- (100)-oriented FH3K4 surface in I4/mmm, no. 139, 5.5 Å thin film: HSE06 calculated band-gap energy 3.85 eV
- Ge2Ir2Sr in I4/mmm, no. 139, Pt dopant on an Ir site (Pt_Ir), 1 out of 10: AM05 (remark: doubtful: it includes the strain energy of another functional's geometry) substitution energy E_sub -0.23 eV
- Sr2TcO4, (001) film, about 13 Å thick, with Ca for the outermost Sr: r²SCAN work function 2.77 eV
- (100)-oriented MoW3 surface in P4/nmm, no. 129, 9.4 Å thin film: BEEF-vdW work function 4.35 eV
- GeTe3Ti, 2D sheet: optB86b-vdW density of states within about 0.4 eV of the Fermi energy 0.657 states/eV per atom, spin polarization P close to the Fermi level 38.28 %, largest on-site spin moment 0.433 Bohr magnetons
- Cd5S3Se2 in Immm, no. 71: SCAN+rVV10 (remark: doubtful: it includes the strain energy of another functional's geometry) E_f -0.66 eV atom⁻¹
- S2Se3TeZn6 in P-4m2, no. 115, neutral Te-on-Se antisite (Te_Se) (site 1 of 2), 24-atom cell, μi = μi(pure element): r²SCAN+D4+SOC (remark: doubtful: it includes the strain energy of another functional's geometry) formation energy 0.65 eV
- BiNbO4 in P-1, no. 2, Sc dopant on a Nb site (Sc_Nb) (site 1 of 2), 1 out of 4: HSE03 calculated occupied-unoccupied gap 1.685 eV
- (10-10)-oriented Al3Ge2PtY3 surface in P-62m, no. 189, 18.0 Å thin film: r²SCAN mean nearest-neighbor separation 2.741 Å, height difference between the highest and lowest nuclei in the film 16.93 Å, shortest interatomic contact 2.587 Å
- PtCoO2 in R-3m, Lu substituting for Pt, 1 in 7: PET-MAD-S 1.6 (machine-learned potential) substitution energy E_sub -4.16 eV
- S2Sb4SeTe3 in Cm, no. 8, 2D sheet, 3 layers thick: r²SCAN+D3(BJ) (remark: doubtful) work function 6.02 eV
- MgSc2Zr in P4/mmm, no. 123, W dopant on a Zr site (W_Zr), 1 out of 8: sX-LDA density of states within about 0.4 eV of the Fermi energy 0.901 states/eV per atom
- AsNi5Te2, Bi dopant on an As site (Bi_As) in a sheet, 1 out of 4: r²SCAN work function 4.38 eV
- F6KOs in R-3, no. 148, neutral F vacancy (V_F), 24-atom cell, μi = μi(pure element): PBEsol formation energy 4.30 eV
- Pt2Ta, thin (001)-oriented layer, thickness ≈ 8 Å, indexed as {11-20} in the underlying hexagonal cell, V substituted for the outermost Ta: r²SCAN work function 4.40 eV
- Co3VZr2 in P6_3/mmc, no. 194: HSEsol calculated band-gap energy 0.00 eV
- (110)-oriented Hf4RhZr surface in P4/mmm, no. 123, 9.1 Å thin film: PBEsol surface formation energy 1.79 J/m2
- Cr2TiW2N5 in P3m1, neutral W vacancy (site 1 of 2), 40-atom cell, from the pure elements: r²SCAN (remark: doubtful: the cells may be in different spin or electronic states, so their differences needn't come from the stated change) formation energy 0.11 eV
- Ag2Si2Sr in Fmmm, no. 69: PBEsol density of states within about 0.4 eV of the Fermi energy 0.304 states/eV per atom
- Ca2HgBr6 in C2/m, sheet, 1 layer: HSE12s+SOC calculated direct band gap 3.563 eV, hole effective mass mh* harmonically averaged over directions 1.086 mₑ
- C2MoTaV in R3m, no. 160: optB88-vdW (remark: doubtful: it includes the strain energy of another functional's geometry) E_f -0.46 eV atom⁻¹
- Ca2O4Sn in Pbam, no. 55, Nb dopant on a Sn site (Nb_Sn), 1 out of 4: PBEsol calculated largest spacing between adjacent energy levels near the Fermi level 2.566 eV, calculated occupied-unoccupied gap 0.000 eV [measured: undoped Ca2O4Sn (Pbam): band gap = 5.05 eV]
- (11-20)-oriented In2Mg2SrZn2 surface in R-3m, no. 166, 4.6 Å thin film: GAM (remark: doubtful) density of states within about 0.2 eV of the Fermi energy 0.645 states/eV per atom
- (110)-oriented CoPt2 surface in I4/mmm, no. 139, 3.8 Å thin film: HSE03 calculated band-gap energy 0.00 eV
- (001)-oriented Ag3Au2In2 surface in C2/m, no. 12, 13.1 Å thin film: OFR2 (remark: doubtful: it includes the strain energy of another functional's geometry) surface formation energy 0.82 J/m2
- La2HfRh4Ge3 in P-4m2: HSE06 density of states within about 0.4 eV of the Fermi energy 0.405 states/eV per atom
- NbTa5Te8 in Pm, no. 6: PET-OMat-S (machine-learned potential) cell volume per atom 26.4 Å³/atom
- Ge6SnTe8 in R-3, no. 148: HSEsol calculated band-gap energy 0.21 eV
- CaNi3Al2 in P6/mmm, neutral Ni vacancy, 36-atom cell, from the pure elements: HSE06 (remark: doubtful: it includes the strain energy of another functional's geometry) formation energy 1.63 eV
- TiMnIrSn in F-43m, (110) surface, 6.5 Å film: HSE06 (remark: doubtful) net magnetic moment μ 0.94 Bohr magnetons per atom
- CaRuO3 in Pnma, (001) surface, 10.6 Å film: r²SCAN+rVV10 (remark: doubtful: it includes the strain energy of another functional's geometry) surface formation energy 1.66 J/m2
- AsCaFRu in P4/nmm, no. 129: r²SCAN E_f -2.08 eV atom⁻¹